Crystal	Space group	Case	Theory	Remark	Result
Li₃Ca₂	P3̄m1	-	GGA-PBEsol	-	ΔH_f 0.11 eV atom⁻¹
Ni2As	P4/nmm	-	HSE06 hybrid DFT	-	theoretical bandgap energy 0.00 eV
Sc3Te2Se	P-3m1	-	GGA-PBEsol	without LO-TO splitting	highest-frequency Γ mode without LO–TO splitting 248 cm⁻¹
TiNiCuSi2	I-4m2	-	HSE06 hybrid DFT	-	theoretical bandgap energy 0.00 eV
Co₇Ag	P4/mmm	-	r2SCAN meta-GGA	without LO-TO splitting	highest-frequency Γ mode without LO–TO splitting 279 cm⁻¹
AuCsF₆	R3̄	-	HSE06 hybrid DFT	-	theoretical minimum direct band gap 4.540 eV
Sr2Au	Pnnm	+2.4% biaxial strain in the (010) plane, other dimensions held	HSE06 hybrid DFT	-	mean density of states in a window of roughly ±0.2 eV centred on E_F 0.557 states/eV per atom; energy relative to the unstrained structure 6.209 meV/atom; average of the two in-plane principal stresses (tension taken as positive) 0.939 GPa
Hg₄S₂SeTe	I4̄2m	-	r2SCAN meta-GGA	-	lowest optical-branch frequency at the BZ center (negative for an imaginary mode) 15.03 cm⁻¹
PbSi₃O₈	P2/m	-	PET-OMAD-S (machine-learned potential)	-	average volume per atom 9.3 Å³/atom
Pb₃SnC₂Ge₂	Pmm2	biaxial ε_∥ = -0.8%, (001) plane	GGA-PBEsol	-	lowest optical-branch frequency at the BZ center (negative for an imaginary mode) 23.67 cm⁻¹
HfSiC₂	Pmn2₁	-	r2SCAN+SOC	doubtful: it includes the strain energy of another functional's geometry	ΔH_f -0.32 eV atom⁻¹
RhMnTiSi	F4̄3m	-	HISS	-	average volume per atom 12.4 Å³/atom
AlCo₄Nb	F4̄3m	[001] axis strained uniaxially by -1.5%	MACE-MPA-0 (machine-learned potential)	-	lowest optical-branch frequency at the BZ center (negative for an imaginary mode) 19.53 cm⁻¹
Pt₂P₃N	P2₁	[010] axis strained uniaxially by -1.5%	r2SCAN meta-GGA	-	lowest optical-branch frequency at the BZ center (negative for an imaginary mode) 117.7 cm⁻¹
MgZnTe2	R3m	-	PBEsol on HSE06 bands+SOC	doubtful	basal-plane hole mobility at room temperature 76.76 cm²/Vs; hole mobility μ_h along [001] at room temperature 43.34 cm²/Vs; μ_h (strain-plane average, 300 K) 76.76 cm²/Vs; hole drift mobility perpendicular to the plane of strain (T = 300 K) 43.34 cm²/Vs
HgMn₃S₃Te	Pmm2	in the Mg₃HgS₃Te lattice	optB86b-vdW	-	theoretical bandgap energy 0.00 eV